Simulation summary

1. unpassivated Rh(111) surface, reaction TiCl4 → TiCl3* + Cl* (dissociative adsorption), lateral cell area of 0.99 nm²: r²SCAN+rVV10 (remark: this method missed its lab check on barriers; r2SCAN+rVV10's magnetism here may be an artefact) activation energy with respect to the adsorbed reactant 0.19 eV, transition-state energy relative to the separated reactants -2.77 eV, E_a,rev 0.23 eV, ΔE‡_overall, largest rise from any state to a subsequent one 0.19 eV
2. OH-terminated amorphous HfO2 (6.7 OH nm⁻²), reaction O-H* + SiPh(OMe)3 → O-SiPh(OMe)2* + MeOH (SiPh(OMe)3 = trimethoxy(phenyl)silane), slab cell with a surface area of 1.19 nm²: HSE06-D3(BJ)//r²SCAN+rVV10 (remark: r2SCAN+rVV10 missed its lab check on barriers; includes a surface proton's move; one patch of a glass that a learned potential made; the saddle covers only part of the step) energy barrier with respect to the adsorbed state 0.79 eV